Simulation summary

monoclinic HfO2(-111) hydroxylated to 2.3 OH/nm² at terminal sites and 2.3 OH/nm² at bridging sites, reaction O-H* + Hf(NMe2)4 → O-Hf(NMe2)3* + HNMe2 (Hf(NMe2)4 = tetrakis(dimethylamido)hafnium) at a full inhibitor layer of (dimethylamino)trimethylsilane (bound by SiMe3(NMe2) + H* → SiC3H9* + C2H7N; 3.1 per nm²), in-plane cell area 1.31 nm²
functional: optB88-vdW//r2SCAN+rVV10
remark: not checked against measurements; from a constrained structure, not a true saddle
transition-state energy (relative to the separated reactants): 3.86 eV
activation barrier (from the adsorbed state): 4.76 eV
shift of the transition-state energy by the inhibitor (inhibited less uninhibited surface, each at its best site): 6.35 eV

bare W(110) slab, reaction [C4H9S]* + MoO2Br2 → Br* + [C4H9S]MoO2Br* at a full inhibitor layer of butanethiol (bound by BuSH → C4H9S* + ½ H2; 6.1 per nm²), less one molecule per cell,, in-plane cell area 1.48 nm²
functional: rev-vdW-DF2//r2SCAN+rVV10
remark: not checked against measurements; the reference layer relaxed to a lower form
reaction energy (from the separated reactants to the adsorbed products): -3.31 eV
reaction energy (from the separated reactants to the separated products): 0.61 eV

bare Ru(0001) slab, bis(cyclopentadienyl)cobalt adsorbed on a full inhibitor layer of acetylacetone (enol) (bound by Hacac → C5H7O2* + ½ H2; 2.5 per nm²), in-plane cell area 1.57 nm²
functional: rev-vdW-DF2//r2SCAN+rVV10
remark: not checked against measurements
molecular adsorption energy (negative if bound): -0.90 eV

a-SiO2 with a surface OH coverage of 4.1 per nm², reaction O-H* + Si(NCO)4 → O-Si(NCO)3* + HNCO at a full inhibitor layer of (dimethylamino)trimethylsilane (bound by SiMe3(NMe2) + H* → SiC3H9* + C2H7N; 2.8 per nm²), less one molecule per cell,, 1.45 nm² slab cell, gas phase at 10 Pa
functional: transition-state theory on ωB97M-V//r2SCAN+rVV10
remark: not checked against measurements; one patch of a glass that a learned potential made; the slab has a lower form; with estimated vibrations
Arrhenius activation energy of the reaction from the adsorbed state (250 °C): 1.64 eV
log10 of the rate constant of the reaction from the adsorbed state in s⁻¹ (250 °C): -4.6
log10 of the reverse rate constant in s⁻¹ (250 °C): -3.1
log10 of the reaction probability per collision (250 °C): -14.1

clean TiN (100) facet, Mo(CO)6 adsorbed on a full inhibitor layer of butanal (bound by butanal → C4H7O* + ½ H2; 5.6 per nm²), 1.78 nm² slab cell, gas phase at 10 Pa
functional: transition-state theory on optB88-vdW//r2SCAN+rVV10
remark: not checked against measurements; with estimated vibrations
log10 of the equilibrium fractional coverage by the intact molecule, ignoring reactions (250 °C): -6.2

bare Mo(110), reaction [C6H17N2Si]* + Mo(PhEt)2 → [C6H17N2Si]Mo(PhEt)* + PhEt (Mo(PhEt)2 = bis(ethylbenzene)molybdenum) at a full inhibitor layer of bis(dimethylamino)dimethylsilane (bound by SiMe2(NMe2)2 → SiC6H17N2* + ½ H2; 2.0 per nm²), 1.54 nm² cell, gas at 10 Pa
functional: transition-state theory on optB88-vdW//r2SCAN+rVV10
remark: not checked against measurements; a structure isn't fully relaxed; an unconfirmed saddle; with estimated vibrations
log10 of the net rate per site in s⁻¹, ignoring competing reactions (150 °C): -23.0
log10 of the net rate per site in s⁻¹, ignoring competing reactions (250 °C): -17.8
log10 of the net rate per site in s⁻¹, ignoring competing reactions (350 °C): -14.3